Within r²SCAN, a N-for-Te substitution in cubic ZnTe (q = -1) is found to have a d_N–Zn (4 nearest Zn) of 1.99 Å and a longitudinal force constant ΦL(N–Zn) for the 4 Zn atoms nearest to N of 6.6 eV/Å². Within r²SCAN, an interstitial O atom complexed with a Sc-for-Si substitution in 4H-SiC (4H polytype, charge -1, on the Si site with 4 C at 1.88 to 1.89 Å and the C site with 4 Si at 1.89 Å, atom: C with 1 O at 1.41 Å, 2 Si at 1.79 Å and 1 Sc at 2.16 Å, 1.4 Å from the defect) is found to have a net Bader charge on C in the ground state of -1.35 e and a change in C Bader charge relative to the perfect crystal of 1.38 e. Within rev-vdW-DF2, an ordered monolayer of the carboxylic acid C12H22O2 (R-COOH → RCOO* + ½ H2, R = undec-10-enyl) on adsorbate-free W(110) surface (1-molecule cell, 4.72 molecules/nm²) (remark: not checked against measurements; a carboxylate has bent over, and binds through its carbon too) is found to have a monolayer formation energy per molecule from the uncoated substrate and the vapor (negative values favorable) of -3.04 eV and a reaction energy per unit area relative to the uncoated surface and gas-phase molecules (negative = favorable) of -14.3 eV/nm². A Zn atom (bonded to 4 O; 3.31 Å from the defect) at interstitial H (charge -1; as H on metal; nearest metals Zn at 1.6 Å, Zn at 1.8 Å, Ga at 2.5 Å, Zn at 3.1 Å and Zn at 3.3 Å) in amorphous In-Ga-Zn-O (In:Ga:Zn = 1:3:6) was studied in HSE06 on r2SCAN geometries (remark: such values missed their lab check; a learned potential made the glass; usually not the lowest form at this charge), where its ⁶⁷Zn NMR quadrupolar coupling parameter C_Q equals 18.8 MHz. Vanadium hopping between interstitial positions in TiN (space group Fm-3m, no. 225) was studied in optB86b-vdW on r2SCAN geometries (remark: not checked against measurements), where its Em (3D) equals 0.31 eV and its highest saddle-point energy along the V diffusion path relative to bulk V equals 8.09 eV. An O atom (bonded to 3 In and 1 Zn; 2.94 Å from the defect) at an O vacancy holding one H (charge -1; as H on metal; the missing O was bonded to 2 In and 2 Zn; nearest metals Zn at 1.9 Å, In at 2.2 Å, In at 2.3 Å, Zn at 2.3 Å and Zn at 3.0 Å) in amorphous In-Ga-Zn-O (In:Ga:Zn = 3:1:1) was studied in r²SCAN (remark: such values missed their lab check; a learned potential made the glass; it may ionize in a larger cell; metals trap two of the electrons, and in HSE06 such forms are almost never as stable as charge +1), where its ¹⁷O quadrupole coupling constant (C_Q) equals -2.32 MHz and its quadrupolar asymmetry parameter ηQ equals 0.64. Within transition-state theory on RPBE with r2SCAN+rVV10's prefactor, a single Zr adatom on Ru(0001) (remark: the same calculation in r2SCAN+rVV10 missed its lab check on barriers) is found to have a single-path hopping rate in the most favourable direction at 25 °C of 1.9e+06 s⁻¹, a single-path hopping rate in the most favourable direction at 100 °C of 3.3e+07 s⁻¹, a single-path hopping rate in the most favourable direction at 250 °C of 8.2e+08 s⁻¹ and a single-path hopping rate in the most favourable direction at 400 °C of 4.9e+09 s⁻¹. Fe at the Σ19 (116)[1-10] symmetric tilt grain boundary in bcc Mo (0.61 nm² per solute atom) was studied in r²SCAN (remark: this method missed its lab check), where its energy change on moving the solute from a substitutional site in bulk Mo to the most stable segregation site equals -1.01 eV.